DFT results

PBEsol on HSE06 geometries gives lead incorporated on the magnesium sublattice (Pb_Mg) in rock-salt magnesium oxide (spin-1/2 center with net charge +1 and approximately cubic (Oh) symmetry) a total spin population on the Mg atoms of 0.05 electrons, a total spin population on the O atoms of 0.69 electrons and a total spin population on the Pb atoms of 0.26 electrons.